Calculated properties

## hydrogen interstitial defect in a-Sn-Zn-O, Sn/Zn = 1/1, over 16 sampled electron-trap-capable sites, EC − EF = 0 eV
HSE06 (relaxed in HSE06) results
remark: a learned potential made the glass; not checked against measurements
percentage of sites favoring the +1 charge state energetically: 100 %

## O vacancy capturing one H in amorphous Sn-Zn-O (Sn:Zn = 2:1), over 6 sampled electron-trap-capable sites, EC − EF = 0 eV
DD-PBE0 results
remark: a learned potential made the glass; not checked against measurements
percentage of sites favoring the +1 charge state energetically: 100 %